NbV3W (C2/m, monoclinic) by DFT-r2SCAN (remark: metallic, and in good metals electrons carry most of the heat) => bulk-to-shear modulus ratio 4.43, longitudinal wave velocity 4.77 km s⁻¹, transverse sound velocity 1.99 km s⁻¹, Debye-averaged speed of sound 2.25 km s⁻¹, θD 272 K, minimum lattice thermal conductivity 0.81 W/(m K)
Sr2IrSi (R3m, rhombohedral) by r²SCAN+rVV10 => mean net atomic charge of Sr from Bader analysis 0.92 e, mean net atomic charge of Ir from Bader analysis -2.22 e, mean net atomic charge of Si from Bader analysis 0.38 e
Bi2ZnO6 (P-31m, trigonal) by DFT-r2SCAN => B0 122 GPa
Cs2CeU2Se6 (C2/m, monoclinic) by r²SCAN+rVV10 => shortest U–Se distance 2.89 Å, shortest Ce–Se distance 2.98 Å, shortest Cs–Se distance 3.60 Å
EuAu2 (Imma, orthorhombic) by DFT-r2SCAN => plasma energy 4.04 eV, root-mean-square Fermi velocity 6.06 ×10⁵ m/s, electrical resistivity times electron MFP 19.9 ×10⁻¹⁶ Ω m², ħω_p,min 3.53 eV, maximum plasma energy ħω_p 4.43 eV, ρ0λ along the best axis 16.1 ×10⁻¹⁶ Ω m²
BaCu5Al2 (Immm, orthorhombic) by DFT-r2SCAN => absorption cross section per unit volume of a small sphere in water from 400 to 700 nm 26 μm²/μm³, absorption cross section per unit volume of a small sphere in water from 700 to 1350 nm 2.7 μm²/μm³
Li4CuZnGa2 (P-4m2) by DFT-r2SCAN => ε″ (interband, 0.5 eV) 60, ε″ (interband, 0.75 eV) 27, ε″ (interband, 1 eV) 11, ε″ (interband, 1.25 eV) 6.3, ε″ (interband, 1.5 eV) 3.5, ε″ (interband, 2 eV) 1.5
Ti5Ni4Ru (P4/mmm) by DFT-r2SCAN => per-atom electron population of the occupied Ti(3d) states 2.9, occupied Ti 3d band center relative to the Fermi level -2.42 eV, per-atom electron population of the occupied Ni(3d) states 8.8, occupied Ni 3d band center relative to the Fermi level -2.54 eV, per-atom electron population of the occupied Ru(4d) states 7.4, occupied Ru 4d band center relative to the Fermi level -3.21 eV
La4Rh2Au (I-42d, tetragonal) by DFT-r2SCAN => absorption cross section per unit volume of a small sphere in water from 400 to 700 nm 15 μm²/μm³, absorption cross section per unit volume of a small sphere in water from 700 to 1350 nm 5.3 μm²/μm³
HgCdTe2 (R3m, rhombohedral) by r²SCAN+rVV10 => Cd-site Vzz 0.39 ×10²¹ V/m², asymmetry parameter of the electric field gradient at Cd 0.00
CsKEu2Bi2 (P4mm, tetragonal) by r²SCAN+rVV10 => absolute value of eQV_zz/h at the potassium nucleus 0.557 MHz, K NQR frequency ν_NQR (highest line) 0.278 MHz, Eu-site Vzz 4.53 ×10²¹ V/m², asymmetry parameter of the electric field gradient at Eu 0.06, absolute value of eQV_zz/h at the europium nucleus 99.0 MHz, Eu NQR frequency ν_NQR (highest line) 29.7 MHz
Y5RhPt2 (Pbam) by DFT-r2SCAN => hyperbolic spectral bandwidth Δ(ħω) 0.00 eV, average interband ε₂ between 800 and 2500 nm 39